DFT results

formula	symmetry	theory	ΔHf [eV/atom]
PtCdZn2	I4/mmm	r2SCAN	-0.30
ErNb4Se8	P63/mmc	r2SCAN+rVV10	-1.27
monoclinic Ra-Ba-La-Pd compound Ra2BaLaPd4	Pm	r2SCAN	-0.56
rhombohedral NaSrScZrZn6	R3m	r2SCAN+rVV10	-0.25
tetragonal barium nickel carbide (BaNiC2)	P4/mmm	r2SCAN	-0.12
tetragonal potassium sodium gallium oxide (KNaGa2O4)	I-4	HSE06	-1.89
cubic CsScRu(CN)6	F-43m	r2SCAN	-0.39
tetragonal Lu6Mg5Ge5O24	I-42d	r2SCAN	-2.94